Relaxed structures from a DFT study of these cases:
- bulk wurtzite AlN; stress-free
- bulk fcc Pt; stress-free
- a shorted capacitor of wurtzite AlN (0001) between Pt(111) electrodes; 8 cation planes thick, fcc Pt strained to fit the film, single domain

They can include metastable forms, forms that only their symmetry keeps from distorting, and reference structures, such as a clean host or a free molecule. Many lattices were held, and may come from another functional. Learned potentials proposed many of the starting structures, and made any amorphous part.

A periodic stack of film and electrode (24 Al, 24 N, 1 O and 20 Pt atoms), relaxed in r2SCAN+rVV10 with its third lattice vector free:
69
Lattice="0 5.3705 0 -4.651 2.6853 0 -2.3596 0.2593 32.5385" pbc="T T T"
Al -1.509 2.631 0.029
Al -4.611 8.004 0.028
N -3.056 5.319 1.827
N -4.61 2.634 1.926
N -1.507 2.63 1.926
Al -1.519 0.834 2.463
Al -3.057 3.541 2.457
Al -4.596 6.206 2.457
N -1.515 0.836 4.37
N -3.058 3.535 4.367
N -4.6 6.207 4.366
Al -4.608 2.631 4.925
Al -1.507 2.632 4.925
Al -3.058 5.316 4.95
N -4.608 2.631 6.837
N -1.507 2.631 6.837
N -3.059 5.316 6.85
Al -1.506 0.842 7.407
Al -3.057 3.524 7.408
Al -4.61 6.212 7.409
N -1.506 0.84 9.316
N -3.056 3.524 9.314
N -4.607 6.21 9.32
Al -4.606 2.632 9.884
Al -1.508 2.629 9.885
Al -3.056 5.313 9.885
N -4.605 2.633 11.791
N -1.51 2.629 11.792
N -3.053 5.311 11.799
Al -4.61 6.212 12.349
Al -1.501 0.841 12.364
Al -3.057 3.52 12.373
N -4.609 6.21 14.245
N -1.505 0.839 14.274
N -3.06 3.521 14.297
Al -3.066 5.331 14.782
Al -4.622 2.606 14.864
Al -1.485 2.629 14.858
O -3.079 5.318 16.63
N -1.479 2.655 16.743
N -4.615 2.59 16.757
Al -3.055 3.518 17.223
Al -1.415 0.91 17.488
Al -4.639 6.232 17.637
N -3.037 3.958 18.995
Pt -4.875 4.43 19.62
Pt -2.529 5.808 19.594
Pt -4.871 7.078 20.147
Pt -2.433 2.886 20.511
Pt -4.014 5.707 22.493
Pt -1.696 4.381 22.646
Pt -1.671 1.653 22.675
Pt -4.038 3.027 22.657
Pt -3.053 1.459 25.011
Pt -5.353 5.483 24.996
Pt -5.38 2.8 25.08
Pt -3.041 4.138 25.065
Pt -4.233 6.254 27.349
Pt -6.614 4.889 27.405
Pt -4.223 3.599 27.525
Pt -6.527 7.599 27.532
Pt -5.42 5.581 29.63
Pt -3.208 1.495 29.946
Pt -5.452 3.009 29.975
Pt -3.01 4.16 29.974
N -3.816 1.133 32.003
N -5.418 3.725 32.026
N -2.371 3.818 32.025
Al -5.419 5.577 32.397

A periodic stack of film and electrode (24 Al, 24 N, 1 O and 20 Pt atoms), relaxed in r2SCAN+rVV10 with its third lattice vector free:
69
Lattice="0 5.3705 0 -4.651 2.6853 0 -1.4117 -0.487 32.9496" pbc="T T T"
Al -3.153 5.326 0.002
Al -0.042 5.339 0.035
N -4.694 2.639 1.918
N -1.613 2.635 1.874
N -3.154 5.316 1.902
Al -1.605 0.849 2.481
Al -3.146 3.531 2.499
Al -4.708 6.21 2.48
N -1.602 0.847 4.378
N -3.148 3.53 4.389
N -4.705 6.212 4.377
Al -4.703 2.633 4.966
Al -1.6 2.633 4.975
Al -3.151 5.322 4.97
N -4.7 2.633 6.863
N -1.598 2.633 6.868
N -3.149 5.32 6.866
Al -1.598 0.842 7.456
Al -3.15 3.528 7.453
Al -4.699 6.214 7.456
N -3.149 3.526 9.348
N -1.598 0.841 9.351
N -4.699 6.213 9.351
Al -4.698 2.632 9.942
Al -1.599 2.632 9.94
Al -3.149 5.316 9.938
N -4.698 2.632 11.838
N -1.599 2.631 11.836
N -3.148 5.316 11.831
Al -1.601 0.84 12.425
Al -3.148 3.53 12.427
Al -4.697 6.209 12.423
N -1.606 0.836 14.32
N -3.15 3.531 14.322
N -4.697 6.207 14.317
Al -4.701 2.628 14.901
Al -1.599 2.629 14.904
Al -3.154 5.317 14.927
N -4.702 2.63 16.786
N -1.6 2.625 16.791
N -3.159 5.319 16.851
Al -1.583 0.839 17.431
Al -3.146 3.507 17.424
Al -4.732 6.228 17.454
Pt -1.125 4.148 19.749
Pt -1.128 1.449 19.832
Pt -3.448 2.814 19.808
Pt -3.464 5.494 19.874
Pt -2.698 1.45 22.256
Pt -5.017 2.794 22.309
Pt -2.692 4.138 22.265
Pt -5.018 5.48 22.268
Pt -2.32 2.777 24.6
Pt -4.659 4.099 24.724
Pt -2.332 5.446 24.674
Pt -4.641 6.821 24.699
Pt -2.183 1.428 26.993
Pt -4.49 5.454 27.015
Pt -2.153 4.132 27.072
Pt -4.51 2.815 27.432
N -1.98 3.805 29.014
Pt -2.465 1.972 29.572
Pt -4.793 6.02 29.576
Pt -4.745 3.274 30.22
Pt -2.581 4.892 30.503
N -4.579 3.066 32.382
N -3.013 5.718 32.431
O -1.465 3.053 32.619
Al -3.028 2.147 32.908
